DFT results

Within DFT-PBEsol, a cluster of 2 Mo atoms on Si(100)-(2×1) whose dimers each bear one OH group and one H atom, with the OH groups confined to one side of the row (energetically lowest form found, including reactive binding to the surface) (remark: the same calculation in r2SCAN+rVV10 missed its lab check; an atom lies within the surface; it reacts with the surface, and a lower structure may well be missing) is found to have an energy per metal atom referenced to the bulk phase of the metal of 2.56 eV and an Eb/n relative to isolated gas-phase atoms (positive = bound) of 4.56 eV. a 5-atom Mo cluster on α-cristobalite SiO2(101) with 2.4 OSiMe3 and 2.4 OH per nm² (lowest form found, unreacted with the surface) was studied in rev-vdW-DF2 (remark: the same calculation in r2SCAN+rVV10 missed its lab check; may include a change of the surface itself; an atom lies within the surface; rests on an intact structure that is metastable against reacting with the surface), where its energy per metal atom referenced to the bulk phase of the metal equals 3.16 eV, its Eb/n relative to isolated gas-phase atoms (positive = bound) equals 3.60 eV and its E_frag (3 + 2 atoms, fragments adsorbed) equals 4.44 eV.